Calculated properties

We ran r2SCAN+rVV10 on the reaction La-O-H* + Ti(OMe)4 → La-O-Ti(OMe)3* + MeOH (next cycle's ligand exchange; following O-H* + LaCp3 → O-La(C5H5)2* + CpH and then O-La(C5H5)2* + H2O → O-La(C5H5)(OH)* + CpH and then O-La(C5H5)(OH)* + H2O → O-La(OH)2* + CpH; the grafted La is bonded to two O and two OH of the surface) on OH-terminated α-cristobalite SiO2(101) with 4.9 OH nm⁻² as single silanols (1.63 nm² cell) (remark: the starting surface has a lower form; charges from the smooth valence density) and found that its net Bader charge of the reacting H at the TS is 0.64 e and its net Bader charge of the reacting Ti at the TS is 2.24 e.